| Compound | Symmetry | Case | Method | Remark | Result |
|---|---|---|---|---|---|
| hexagonal La2O3 | P-3m1 | Zr on La's site next to interstitial H, charge 0, C1 but nearly Cs symmetry, local vibrational mode: the highest of 5 | r2SCAN | the structure may be metastable in r2SCAN | share of the mode's kinetic energy (on the defect's H) 0.97; angle of the motion from the c axis (for the defect's H) 89 degrees |
| wurtzite ZnO | P63mc | Al on Zn's site next to Li on Zn's site, charge 0, Cs symmetry, local vibrational mode: the 9th highest of 10, in a phonon gap | r2SCAN | - | share of the mode's kinetic energy (on the defect's Al) 0.31; share of the mode's kinetic energy (on an O 1.80 Å from the defect's Al, the higher in share of 2 such) 0.14; share of the mode's kinetic energy (on an O 1.79 Å from the defect's Al) 0.13; share of the mode's kinetic energy (on a nearby Zn) 0.07; share of the mode's kinetic energy (on an O 1.80 Å from the defect's Al, the lower in share of 2 such) 0.06; share of the mode's kinetic energy (on an O 1.76 Å from the defect's Al) 0.03 |
| wurtzite gallium(III) nitride | - | (Fe_Ga + Be_i) complex, charge +2, Cs symmetry, local vibrational mode: the 3rd highest of 5, in a phonon gap | r2SCAN | - | share of the mode's kinetic energy (on a Ga 2.27 Å from the defect's Be, the lower in share of 2 such) 0.03; angle of the motion from the c axis (for the defect's Be) 1 degrees |
| zinc-blende AlAs | F-43m | C on As's site next to interstitial H, charge 0, C3v symmetry, local vibrational mode: the 6th highest of 9, mostly of atoms other than the defect's H and C, 2-fold degenerate, in a phonon gap | r2SCAN | - | share of the mode's kinetic energy (on an Al 2.02 Å from the defect's C, the highest in share of 3 such) 0.24; share of the mode's kinetic energy (on an Al 2.02 Å from the defect's C, the 2nd highest in share of 3 such) 0.22; share of the mode's kinetic energy (on an Al 2.02 Å from the defect's C, the 3rd highest in share of 3 such) 0.19; share of the mode's kinetic energy (on a nearby As, the highest in share of 3 such) 0.05; share of the mode's kinetic energy (on a nearby As, the 2nd highest in share of 3 such) 0.04; share of the mode's kinetic energy (on a nearby As, the 3rd highest in share of 3 such) 0.04 |
| bixbyite In2O3 | Ia-3 | Mo on In's site next to Si on In's site, charge +2, C1 symmetry, local vibrational mode: the 2nd highest of 4 found about its light atoms | r2SCAN | - | share of the mode's kinetic energy (on the defect's Si) 0.36; share of the mode's kinetic energy (on an O 1.70 Å from the defect's Si, the highest in share of 3 such) 0.29; share of the mode's kinetic energy (on an O 1.70 Å from the defect's Si, the 2nd highest in share of 3 such) 0.15; share of the mode's kinetic energy (on an O 1.70 Å from the defect's Si, the 3rd highest in share of 3 such) 0.09; angle of the motion from a ⟨111⟩ direction (for the defect's Si) 27 degrees |